Simulation summary

Formula, Space group, Functional, Result
Mg2Ga4SnGeN8, No. 38, SCAN, median energy of optical excitations 7.298 eV
KNaCdSnS4, No. 5, TPSSh, median energy of optical excitations 6.758 eV
AgGaP2SeS5, No. 1, r2SCAN+D3(BJ), median energy of optical excitations 5.687 eV; ΔH_mix relative to AgGaP2S6 (C2) and AgGaP2Se6 (C2) 1.028 meV/atom
LaY3Lu4O12, Pm, DFT-HSE06, median energy of optical excitations 10.51 eV